(101) surface of α-cristobalite SiO₂ with 4.9 Q³ silanols/nm², band of the Si-O stretch of O bonded to La and Si (one mode per cell) at the reacting site after the step La-O-H* + HfCl4 → La-O-HfCl3* + HCl (earlier: LaCp3 binds at O-H and loses Cp as CpH, then H2O replaces the grafted group's Cp with OH, releasing CpH (twice)), 1.6 nm² cell | r2SCAN+rVV10 (remark: such values missed their lab check in r2SCAN+rVV10; the product may have lower forms) | harmonic wavenumber 1014 cm-1 | harmonic wavenumber with D in place of H 1021 cm-1
Mo (space group #229), cleavage along a (100) plane doped with Ge at Mo sites, 2.52 Ge per nm² or 1 per 4 primitive cells of the plane, neutral cell, cut between atomic planes 1.58 Å apart | r2SCAN (remark: r2SCAN probably overstates the clean faces' magnetism) | traction (at a rigid opening of 2.2 Å) 10.8 GPa
oxygen interstitial (O_i) in a-In-Ga-Zn-O with In:Ga:Zn = 1:3:2 | HISS (remark: a learned potential made the glass; not checked against measurements; it may sooner change its charge at most sites; a lower hop is often missed) | standard deviation over sites of the lowest single-hop barrier (charge 0, the O-O bond passes to another pair of O) 0.24 eV
Mn diffusion along the coincidence interface of Ru(0001) with β-Si3N4(0001), matched at 25:3 surface cells, rotated by 30°, Si3N4 strained by 2.6% and 2.6% | RPBE (remark: the same calculation in r2SCAN missed its lab check; an idealized interface) | energy of the substitutional Mn above the most stable state of Mn there 0.00 eV | energy of the pair of substitutional Mn and a vacancy on Ru sites above the most stable state of Mn there 0.91 eV | energy of the Mn interstitial or interstitialcy above the most stable state of Mn there 0.75 eV
wurtzite GaN, boron–manganese complex (B_Ga–Mn_Ga), charge -1, spin 5/2, about C1 symmetry, nucleus: Mn with 4 N at 2.07 to 2.12 Å, part of the defect and with the most spin | HSE06 (remark: transition-metal guests' couplings missed their lab check; the orbital term is left out, and may be large) | isotropic ⁵⁵Mn hyperfine coupling a -106 MHz | axial ⁵⁵Mn hyperfine coupling b (A∥ = a + 2b) -0.64 MHz
TiB₂ (space group #191), carbon in an interstitial position, another low site, C next to 2 B and 3 Ti, 1.61 Å from the nearest ideal B site | r2SCAN+rVV10 on rescaled r2SCAN geometries (remark: not checked against measurements) | relative energy (above r2SCAN's most stable site, which has C next to 2 B, host B displaced off the lattice sites; without zero-point energy) 0.09 eV
Ca-Hf co-doped wurtzite Al₀.₆₇Sc₀.₃₃N with 8.33% Ca and 8.33% Hf on the cation sites, stress-free, one quasi-random Al24Sc16Hf4Ca4N48 cell, uniform polarization reversal through the layered hexagonal structure | r2SCAN (remark: not checked against measurements) | switching barrier 62.4 meV per formula unit | energy of the reversed state relative to the start, with the dopants left in place 10.7 meV per formula unit | spontaneous polarization (half the charge switched along c) 92.1 μC/cm²
NbAl₃ (space group #139), substitutional magnesium impurity at the aluminum site, the lowest of the inequivalent sites | r2SCAN (remark: not checked against measurements) | solution energy (against bulk Mg and bulk Al) 0.92 eV
fluorinated anatase TiO2(001), with 4.7 terminal F per nm², after adsorbing 3.1 HF per nm², 1.28 nm² cell | r2SCAN+rVV10 (remark: a rebuilt layer, which a real surface needn't reach) | highest occupied level of the slab's upper half (relative to vacuum) -8.15 eV | lowest unoccupied level of the slab's upper half (relative to vacuum) -5.43 eV
w-AlN, gold in an interstitial position, charge +1, no free-carrier scattering, 1e20 defects/cm³, averaged over directions | HSE06 (partly with r2SCAN force constants) + T-matrix and Boltzmann transport (remark: the same calculation in r2SCAN missed its lab check on dopants that give free carriers; the defect's scattering is probably a little low; rough, as an atom is too loosely held to be harmonic) | lattice thermal conductivity at 200 K 101 W/(m K) | lattice thermal conductivity at 400 K 74.9 W/(m K) | lattice thermal conductivity at 600 K 59.3 W/(m K)
NH₂* dissociation to NH* + H* on the Ti₅Si₃(0001) surface exposing both Si and Ti | RPBE//rev-vdW-DF2 (remark: the program warned about an electronic state) | activation barrier from the adsorbed reactant 0.51 eV
4H-SiC, nitrogen–oxygen complex (N_C–O_C), 4H polytype, charge -1, C1 symmetry, local vibrational mode: the highest of 2, an asymmetric Si-O-Si stretch | PBEsol at r2SCAN's lattice | harmonic wavenumber 988 cm-1
individual Fe atom on the (0001) surface of Hf | RPBE (remark: the same calculation in r2SCAN+rVV10 missed its lab check on barriers; the adatom is metastable, as it's lower once it enters or rearranges the surface; functionals disagree on its spin; the slab's magnetism may be an artefact) | hopping diffusion barrier in the easiest direction 0.148 eV
Si(100)-(2×1), with one H on each dimer atom, reaction Si-H* + Cu(hfac)2 → Si-Cu(hfac)* + Hhfac (ligand exchange on a hydrogen-ended surface), 1.18 nm² cell | HSE06-D3(BJ)//r2SCAN+rVV10 (remark: not checked against measurements) | adsorption energy before reaction (negative if bound) -0.80 eV | reaction energy (from the separated reactants to the separated products) 0.45 eV | reaction energy (from the separated reactants to the separated products, at the best site found) 0.21 eV | reaction energy (from the separated reactants to the adsorbed products, before desorption) -0.14 eV | desorption energy of the gaseous product 0.60 eV
ZrO₂(-111) (monoclinic, hydroxylated, bridging OH at 4.5 nm⁻²), surface Zr atom (bonded to 6 O, and to N of the adsorbate; 1.6 Å below the adsorbate-free surface's top heavy atom) beside intact adsorbed NF3, coverage 0.75 per nm² | PBEsol ΔSCF on r2SCAN+rVV10 geometries (remark: its lab check passed, but had no case like this; at best metastable, as a reacted form is lower; less sure for a transition metal in a compound) | core-level Zr 3d5/2 binding-energy shift (relative to the substrate's own line) -0.21 eV
BH₃(a) → BH₂(a) + H(a) on the Rh(111) surface with a preadsorbed fluorine density of 11.9 atoms/nm², 1.01 nm² cell | harmonic transition-state theory on optB88-vdW//rev-vdW-DF2 (remark: the same calculation in rev-vdW-DF2 missed its lab check on clean surfaces' barriers) | log10 of the forward rate constant in s⁻¹ (200 °C) 9.9 | log10 of the forward rate constant in s⁻¹ (300 °C) 10.5 | log10 of the forward rate constant in s⁻¹ (400 °C) 10.9 | log10 of the backward rate constant in s⁻¹ (300 °C, per site at unit coverages) 12.2
monoclinic HfO2 (space group P21/c), Mg on Hf's site next to interstitial Cu, charge 0, spin 1/2, about C1 symmetry, nucleus: O with 1 Cu at 1.95 Å and 3 Hf at 2.14 to 2.22 Å, 1.95 Å from the atom with the most spin | DD-PBE0 on HSE06 geometries | isotropic ¹⁷O hyperfine coupling a -39.8 MHz | axial ¹⁷O hyperfine coupling b (A∥ = a + 2b) -15.2 MHz | quadrupole coupling eQVzz/h of ¹⁷O -3.05 MHz | net spin on the atom (in its Voronoi cell) 0.083 electrons
first TS, Si-Si hydrolysis of SiF₃-Si(OH)₃ (Si cluster) by H₂O, aq., 3 further explicit waters, in pure water, associative path; at this point: Si-O forms and 2 H transfers | ωB97M-V/SMD//B3LYP-D4 | Si-Si Wiberg bond order (bond to the leaving group) 0.80 | intrinsic atomic orbital charge on the central Si 1.60 e | intrinsic atomic orbital charge on the leaving Si 1.42 e | Si-O Wiberg bond order (forming bond) 0.54
antipolar orthorhombic (Pbca) HfO2 with Ti on 12.5% of the cation sites, clamped to the polar phase's (001) plane at -2% biaxial strain, in its own lowest orientation, one quasi-random Hf28Ti4O64 cell | r2SCAN+rVV10 (remark: not checked against measurements) | energy relative to the polar Pca21 film -40.2 meV per formula unit
surface reaction CNH₂_ads → NH₂_ads + C_ads at the Al/Ru-terminated (110) surface of RuAl | rev-vdW-DF2 (remark: not checked against measurements) | reaction energy (each species adsorbed separately) 0.05 eV
adsorbed cyclo[C(CHC)CHCHCHCH] on the Al-terminated Ni₂Al₃(10-11) surface | RPBE//rev-vdW-DF2 (remark: the same calculation in rev-vdW-DF2 missed its lab check) | formation energy (against CH4(g) and H2(g)) 8.71 eV
the gas-phase protolysis Ga(C2H5)2(NH2) + NH3 → Ga(C2H5)(NH2)2 + C2H6 | transition-state theory with Eckart tunneling on r2SCAN-D4//ωB97X-D3(BJ) (remark: the same calculation in ωB97M-V missed its lab check on rates) | log10 of the rate constant in cm³ molecule⁻¹ s⁻¹ (100 °C, high-pressure limit) -23.1 | log10 of the rate constant in cm³ molecule⁻¹ s⁻¹ (200 °C, high-pressure limit) -21.1 | log10 of the rate constant in cm³ molecule⁻¹ s⁻¹ (300 °C, high-pressure limit) -19.7 | log10 of the rate constant in cm³ molecule⁻¹ s⁻¹ (400 °C, high-pressure limit) -18.7
In-Ga-Zn oxide (amorphous, 1:4:1 metal atomic ratio), O atom (bonded to 1 In and 2 Ga; 2.92 Å from the defect) at an O vacancy holding one H (charge +1; as H on metal; the missing O was bonded to 1 In, 1 Ga and 1 Zn; nearest metals Ga at 1.9 Å, In at 2.2 Å, Zn at 2.2 Å, Ga at 3.4 Å and Ga at 3.6 Å) | HSE06 on r2SCAN geometries (remark: such values missed their lab check; a learned potential made the glass) | quadrupole coupling C_Q of ¹⁷O 5.98 MHz
ScAl (space group #221), calcium diffusion by exchange with a vacancy, starting from Ca on Al's site and a vacancy of Al, whose lowest pair has Ca moved to Sc's site, rich limits set by the pure elements or spontaneous vacancies, ignoring other compounds | r2SCAN (remark: this method missed its lab check; the whole cell distorts, so it may depend on the cell's size; an upper bound; diffusion in real samples may be far faster) | activation energy of diffusion with equilibrium vacancies (Sc-rich) 3.20 eV | activation energy of diffusion with equilibrium vacancies (Al-rich) 4.19 eV